DFT results

Compound; System; Theory; Remark; Result
unterminated amorphous Al2O3; one impact of a neutral 25 eV Ar atom, along the surface normal, aimed 0.1 Å off the outermost atom (O), line of flight 0.10 Å from O at the top and 1.49 Å from Al 0.5 Å down from the top, substrate at 0 K, depths positive below the host's highest atom, negative above; r²SCAN molecular dynamics; "one trajectory, not a mean; a learned potential made the glass"; "instantaneous depth of the bombarding particle 1.2 fs into the trajectory -3.32 Å; instantaneous depth of the bombarding particle 7.1 fs into the trajectory -2.67 Å; instantaneous depth of the bombarding particle 13.1 fs into the trajectory -2.02 Å; instantaneous depth of the bombarding particle 19.8 fs into the trajectory -1.39 Å; instantaneous depth of the bombarding particle 21.4 fs into the trajectory -1.27 Å; instantaneous depth of the bombarding particle 31.9 fs into the trajectory -0.76 Å"
amorphous indium gallium oxide with an atomic In:Ga ratio of 2:1; "O atom (bonded to 2 In and 1 Ga; 3.09 Å from the defect) at an O vacancy (charge +2; the missing O was bonded to 3 Ga; nearest metals Ga at 2.2 Å, Ga at 2.5 Å, Ga at 2.6 Å, Ga at 2.8 Å and Ga at 3.1 Å)"; HSE06 on r²SCAN geometries; "such values missed their lab check; a learned potential made the glass; the structure isn't a minimum in HSE06"; electric quadrupole coupling constant C_Q of the O-17 nucleus 5.67 MHz